DFT results

Calculations on delafossite PdCoO2 in R-3m (-1.5% uniaxial strain along [11-20]) with PBEsol yield a mean Fermi velocity of 4.844 10⁵ m/s, an energy relative to the unstrained cell of 2.070 meV/atom and a uniaxial stress, positive in tension of -4.179 GPa. Calculations on L12 Zr3Al with revPBE (remark: doubtful) yield a mean Fermi velocity of 3.177 10⁵ m/s. Calculations on the Co-Be-Ga compound Co2BeGa in Fm-3m (on the lattice of Co2MnGa) with PBEsol yield a mean Fermi velocity of 3.592 10⁵ m/s, a largest spin moment on one atom of 0.000 μB, a Drude plasma energy (mean over directions) of 4.935 eV and a resistivity times mean free path, ρλ (mean over directions) of 10.12 10⁻¹⁶ Ω m². With MS2, we obtain for TaN (tantalum nitride) in P63mc (remark: doubtful) a mean Fermi velocity of 2.438 10⁵ m/s. Calculations on the Ti-In compound TiIn2 in I4/mmm with PBEsol yield a mean Fermi velocity of 3.797 10⁵ m/s, a Drude plasma energy (mean over directions) of 3.277 eV, a Drude plasma energy (in the basal plane) of 3.546 eV, a Drude plasma energy (along c) of 2.662 eV, a resistivity times mean free path, ρλ (mean over directions) of 23.30 10⁻¹⁶ Ω m² and a resistivity times mean free path, ρλ (in the basal plane) of 21.37 10⁻¹⁶ Ω m². Calculations on PtNiCu2 in R-3m with LAK yield a mean Fermi velocity of 4.814 10⁵ m/s. Calculations on Zr2CN in R-3m with PBEsol yield a mean Fermi velocity of 8.233 10⁵ m/s and an energy relative to the Fmmm structure of 2.18 meV/atom. Calculations on the Ta-Ti-Ru compound TaTiRu2 in P4/mmm with PBE yield a mean Fermi velocity of 3.334 10⁵ m/s. Calculations on HfMoN2 (hafnium molybdenum nitride) in P-3m1 (-1% biaxial strain in the (10-10) plane) with PW91 (remark: doubtful) yield a mean Fermi velocity of 3.421 10⁵ m/s. With optB88-vdW, we obtain for AuTlAsCl in P3m1 (at 1 GPa) (remark: doubtful) a mean Fermi velocity of 3.274 10⁵ m/s. Calculations on the Nb-Mo compound Nb2Mo in P-3m1 with PBE (remark: doubtful) yield a mean Fermi velocity of 5.579 10⁵ m/s. Calculations on GdScTe2 in R-3m (+0.8% uniaxial strain along [1-100]) with PBE yield a mean Fermi velocity of 3.035 10⁵ m/s and a largest spin moment on one atom of 6.840 μB. Calculations on the Ag-Cu-Sn compound Ag2CuSn in P3m1 (at 5 GPa) with LDA (remark: doubtful) yield a mean Fermi velocity of 9.363 10⁵ m/s. Calculations on In2NP in P-6m2 with PBE+D3(BJ) yield a mean Fermi velocity of 2.268 10⁵ m/s. Calculations on L12 Ni3Pt with WC (remark: doubtful) yield a mean Fermi velocity of 2.380 10⁵ m/s. With PBE, we obtain for NiCu in P-6m2 a mean Fermi velocity of 3.303 10⁵ m/s. Calculations on hcp Ni with WC (remark: doubtful) yield a mean Fermi velocity of 2.012 10⁵ m/s. Calculations on SbZn3 in Pm-3m (on the lattice of TiZn3) with PBEsol (remark: doubtful) yield a mean Fermi velocity of 12.64 10⁵ m/s. With PBEsol, we obtain for B2 MgGd in Pm-3m a mean Fermi velocity of 2.700 10⁵ m/s, a shear modulus (Hill average) of 20.93 GPa, a Young's modulus (Hill average) of 53.54 GPa, an elastic constant C11 of 49.85 GPa, an elastic constant C12 of 35.62 GPa and an elastic constant C44 of 41.46 GPa. With PBEsol+SOC, we obtain for the Nb-Mo compound NbMo2 in P-3m1 (+1.2% biaxial strain in the (0001) plane) (remark: doubtful) a mean Fermi velocity of 7.183 10⁵ m/s. Calculations on HfN (hafnium nitride) in P63/mmc with r2SCAN (remark: doubtful) yield a mean Fermi velocity of 5.164 10⁵ m/s. With PBEsol, we obtain for the Ag-Cu-Al compound AgCuAl2 in R3m (remark: doubtful) a mean Fermi velocity of 8.040 10⁵ m/s. With optB86b-vdW, we obtain for AgAlO2 (silver aluminum oxide) in P4/mmm (on the lattice of AgGaO2) a mean Fermi velocity of 2.075 10⁵ m/s. Calculations on SnCdSe2 (tin cadmium selenide) in P4/mmm (-2.4% uniaxial strain along [001]) with r2SCAN (remark: doubtful) yield a mean Fermi velocity of 7.322 10⁵ m/s.